With r²SCAN+rVV10, we obtain for a free-standing (001) film of 6 cation layers cut from antipolar orthorhombic (Pbca) HfO2 (indexed on a 10.0 × 5.2 × 5.0 Å cell, bare, doped with 1 Ti for Hf per 52 Å² cell, dopants in the second cation layer) (remark: not checked against measurements) an average change in bond vectors upon doping, cation layer 1 counted from the surface near the dopants of 0.08 Å, an average change in bond vectors upon doping, cation layer 2 counted from the surface near the dopants of 0.10 Å, an average change in bond vectors upon doping, cation layer 3 counted from the surface near the dopants of 0.05 Å, an average change in bond vectors upon doping, cation layer 4 counted from the surface near the dopants of 0.02 Å, an average change in bond vectors upon doping, cation layer 5 counted from the surface near the dopants of 0.01 Å and an average change in bond vectors upon doping, cation layer 6 counted from the surface near the dopants of 0.01 Å.

With LAK on r²SCAN geometries, we obtain for an In atom (neighbours O at 2.03, 2.13, 2.14, 2.17 and 2.23 Å; nearest metal Ga at 3.10 Å; 4.31 Å from the defect) at an O vacancy with one H 3.2 Å away (charge 0; as H on metal; the missing O was bonded to 2 Ga and 1 Zn; the metals nearest to the vacant site are Ga at 1.8 Å, In at 1.9 Å, Zn at 1.9 Å, Ga at 3.2 Å and Ga at 3.3 Å) in amorphous In-Ga-Zn oxide (In:Ga:Zn = 2:1:1) (remark: not checked against measurements; a learned potential made the glass; the isotropic part lacks core polarization; this form is never the stable one in HSE06) a Fermi contact term for ¹¹⁵In of 54.8 MHz, a smallest-magnitude principal value of the ¹¹⁵In hyperfine tensor of 53.3 MHz, a ¹¹⁵In hyperfine coupling tensor principal component (intermediate in magnitude) of 53.6 MHz and a ¹¹⁵In hyperfine coupling tensor principal component (largest in magnitude) of 57.6 MHz.

Calculations on N-decorated O vacancy near the interface of amorphous HfO2 on amorphous SiO2 (5.5 Å from interface 1 on the amorphous HfO2 side) with DFT (r2SCAN) (remark: one site in one model; not checked against measurements) yield an energy released on binding a free N atom, with the defect in charge state +1 both before and after of 3.48 eV, an energy released on binding a free N atom, with the defect in charge state 0 both before and after of 6.05 eV and a N binding energy with E_F at the conduction band edge of a-HfO2 (free-atom reference, positive = bound) of 8.88 eV.

Calculations on NbAl3 (niobium trialuminide) in I4/mmm (D0_22, constant P = 8 GPa, tension ∥ [100], other stress components relaxed, stress and strain relative to the hydrostatically compressed cell) with DFT (r2SCAN) yield a separation of the niobium–aluminum neighbours most extended by the load at 0% applied tensile strain of 2.823 Å, a separation of the niobium–aluminum neighbours most extended by the load at 1% applied tensile strain of 2.835 Å, a separation of the niobium–aluminum neighbours most extended by the load at 2.5% applied tensile strain of 2.853 Å, a separation of the niobium–aluminum neighbours most extended by the load at 5% applied tensile strain of 2.885 Å, a separation of the niobium–aluminum neighbours most extended by the load at 7.5% applied tensile strain of 2.919 Å and a separation of the niobium–aluminum neighbours most extended by the load at 10% applied tensile strain of 2.954 Å.

With DFT (r2SCAN), we obtain for an O atom (bonded to 1 Ga and 3 Zn at 1.82 to 2.11 Å) in a-InGaZnO4 obtained at a quenching rate of 3 K ps⁻¹ (melt-quench model no. 6, without defects) (remark: such values missed their lab check; a learned potential made the glass; the sign means little, as η is near 1) a nuclear quadrupole coupling constant C_Q of ¹⁷O of -2.42 MHz and an EFG asymmetry parameter η of 0.95.

With r²SCAN ΔSCF, we obtain for the metal atom (of those within 4 Å) whose 1s level changes most at an O vacancy (charge +2) in amorphous In-Ga-Zn-O (In:Ga:Zn = 1:1:2) (remark: not checked against measurements; a learned potential made the glass; most sites include a lasting rearrangement of the glass) an In 3d ΔBE spread (1σ over the 7 selected sites that are In) of 0.44 eV.

Calculations on the gas-phase protolysis SiHCl3 + PH3 → PH2SiHCl2 + HCl with PW6B95-D3(BJ)//ωB97X-D3(BJ) (remark: the same calculation in ωB97M-V missed its lab check on activation energies) yield an activation enthalpy at 298 K relative to the separated reactants on the singlet surface of 156.4 kJ/mol.

Calculations on the reaction Rh(C2H4)2Cp(g) + 5 HCOOH(g) → Rh(s) + 2 C2H4(g) + 10 CO(g) + 15/2 H2(g) with rev-vdW-DF2 (remark: this method missed its lab check, putting depositions too far uphill) yield an electronic reaction energy ΔE_r of 11.99 eV, a reaction free energy at 200 °C with each gas at 1 bar of 0.83 eV, a reaction free energy at 300 °C with each gas at 1 bar of -1.06 eV and a reaction free energy at 400 °C with each gas at 1 bar of -2.96 eV.